Simulation summary

At the MACE-MPA-0 (machine-learned potential) level, SrGdCuO4 (I4mm, no. 107) shows an elastic modulus C44 of 67.57 GPa.

According to WC, a nanosheet of CrPCl (remark: doubtful) has an ionization potential (IP) of 6.18 eV.

At the HSE06@PBE level, SrZrO3 (Amm2, no. 38) shows a calculated lowest direct band-gap energy E_dir of 5.666 eV.

At the AM05 level, Cd2AsH (R3m, no. 160) (pressure: 2 GPa) shows an average DOS within approximately ±0.2 eV of the Fermi level of 0.175 states/eV per atom and an average band velocity magnitude at E_F of 4.117 10⁵ m/s.

According to SevenNet-l3i5+D3(BJ) (machine-learned potential), WSnS4 (P-6m2, no. 187) has an elastic modulus C44 of 12.87 GPa.

According to PET-OMat-S (machine-learned potential), MoWO5 (I4mm, no. 107) has a min. optical phonon freq. at Γ (imag. as negative) of -36.17 cm^-1.

At the PBEsol level, a nanosheet of HfSiTe (biaxially strained in plane by +0.5%) (remark: doubtful) shows an average DOS within approximately ±0.2 eV of the Fermi level of 0.313 states/eV per atom.

At the PBE level, YNbO4 (P-4m2, no. 115) (remark: doubtful: it includes the strain energy of another functional's geometry) shows a formation energy per atom of -3.04 eV/atom.

According to PET-OMAD-S (machine-learned potential), InCu3O2 (R-3m) (at 5 GPa) (remark: without LO-TO splitting) has a highest Γ-point phonon frequency of 594 cm^-1.

At the PET-MAD-S 1.6 (machine-learned potential) level, Pb3GeSe4 (Pm-3m) (on the lattice of Ba3GeSe4) shows a v_L (polycrystal) of 2.702 km/s, a v_t (polycrystal) of 1.640 km/s and a Debye temperature from elastic constants of 167.1 K.

According to PBEsol, Mo7CrN8 (Pmm2) (+1.2% biaxial strain in the (001) plane) has an average DOS within approximately ±0.4 eV of the Fermi level of 0.484 states/eV per atom, a strain energy per atom of 6.779 meV atom⁻¹ and a mean in-plane normal stress in the tension-positive convention of 9.253 GPa.

According to MACE-MPA-0 (machine-learned potential), SnCS4 (C2/m, no. 12) has a formation energy per atom of 0.14 eV/atom.